Simulation summary

We ran DFT-r2SCAN on InAs (F-43m) with B on 6.25% of the In sites (1.1×10²¹ cm⁻³) (periodic array of neutral dopants, at the undoped r2SCAN+rVV10 lattice, site symmetry -43m) (remark: not checked against measurements) and found that its average B nearest-neighbor distance is 2.192 angstrom, its off-site displacement of the boron atom is 0.00 angstrom and its average first-shell distance around the replaced atom in the undoped lattice is 2.634 angstrom.